Simulation summary

Task: estimate the vdW-DF2 result for a sheet of 2H-WTe2 (space group P63/mmc) (4 layers).
Answer: electron affinity 3.92 eV

Task: estimate the DFT (PBEsol) result for the point defect Vac$_\text{P}$ (q = 0) in Nb1 P1 Si1 (space group P4/nmm) (24-atom supercell).
Answer: mean outward shift of the defect site's first shell of neighbours 0.006 Å and largest shift of a host atom 0.097 Å